Calculated properties

Compound & Symmetry & Case & Theory & Remark & Result \\
\hline
Y$_{6}$GaAs$_{2}$Se$_{3}$ & C2/m & neutral yttrium monovacancy (next to 2 As, 1 Ga and 3 Se), 36-atom cell & PBEsol & doubtful: it relaxed to a cell whose proportions differ from the given one's by over 8% & D(E) averaged from about 0.4 eV below to about 0.4 eV above E$_{F}$ 0.321 states/eV per atom \\
SnGeSe$_{3}$ & P$\bar{3}$1m & - & r²SCAN+rVV10 & doubtful: two programs disagree under rev-vdW-DF2 & unit cell dimension c 6.740 Å \\
W$_{3}$O$_{8}$ & P2/c & tantalum replacing tungsten (site 1 of 2), 1 in 12 & rev-vdW-DF2 & - & D(E) averaged from about 0.4 eV below to about 0.4 eV above E$_{F}$ 0.388 states/eV per atom \\
Nb$_{2}$Mo$_{2}$O$_{11}$ & R$\bar{3}$m & - & optB88-vdW & - & calculated widest band gap in the vicinity of the Fermi level 2.126 eV; calculated highest occupied to lowest unoccupied eigenvalue gap 2.126 eV \\